Calculations on In3Ga3As2P4 (#122) with r2SCAN yield a ρ_calc of 4.84 g/cm³, an energy above the convex hull of competing phases of 31 meV atom⁻¹ and an atomization energy per atom of 3.34 eV/atom. When LaCrO3 (Pnma) is measured, the density is 6770 kg/m³ (298 K, from lattice constants). With r²SCAN+U, we obtain for orthorhombic lanthanum chromite a ρ_calc of 6.73 g/cm³ and an energy above the convex hull of competing phases of -127 meV atom⁻¹. Calculations on TbGa3 (#194) with r2SCAN yield a ρ_calc of 7.98 g/cm³, an energy above the convex hull of competing phases of -4 meV atom⁻¹ and a DOS(EF) of 0.24 per eV per atom. With r2SCAN, we obtain for Zr7N6 (#148) a ρ_calc of 7.09 g/cm³, an atomization energy per atom of 7.09 eV/atom and a DOS(EF) of 0.303 per eV per atom. Calculations on YNbB4 (Pbam) with r2SCAN yield a ρ_calc of 5.66 g/cm³, an energy above the convex hull of competing phases of 118 meV atom⁻¹, an atomization energy per atom of 6.56 eV/atom and a DOS(EF) of 0.14 per eV per atom. Calculations on Li3Rh2 (#194) with r2SCAN yield a ρ_calc of 5.42 g/cm³, an energy above the convex hull of competing phases of 51 meV atom⁻¹, an atomization energy per atom of 3.26 eV/atom and a DOS(EF) of 0.54 per eV per atom. With r2SCAN, we obtain for BiTe4I (#156) a ρ_calc of 6.15 g/cm³, an energy above the convex hull of competing phases of 51 meV atom⁻¹ and an atomization energy per atom of 2.26 eV/atom. With r²SCAN+rVV10, we obtain for Au2Cd3 (#164) a ρ_calc of 11.68 g/cm³, an energy above the convex hull of competing phases of 11 meV atom⁻¹, an atomization energy per atom of 2.52 eV/atom and a DOS(EF) of 0.33 per eV per atom. In experiments on ZnO (P63mc), the density is 5.606 g/cm³ (bulk) and the cohesive energy is 3.76 eV per atom (wurtzite). Calculations on zinc oxide with r2SCAN yield a ρ_calc of 5.72 g/cm³, an energy above the convex hull of competing phases of -971 meV atom⁻¹ and an atomization energy per atom of 3.79 eV/atom. Calculations on Sc2NbB5 (#63) with r2SCAN yield a ρ_calc of 4.73 g/cm³, an energy above the convex hull of competing phases of 45 meV atom⁻¹, an atomization energy per atom of 6.54 eV/atom and a DOS(EF) of 0.20 per eV per atom. Calculations on Hg2WO4 (C2/c) with r²SCAN+U yield a ρ_calc of 9.40 g/cm³ and an energy above the convex hull of competing phases of -28 meV atom⁻¹. Calculations on Li2Sn2Te3 (#166) with r²SCAN+rVV10 yield a ρ_calc of 5.33 g/cm³, an energy above the convex hull of competing phases of 43 meV atom⁻¹ and an atomization energy per atom of 3.15 eV/atom.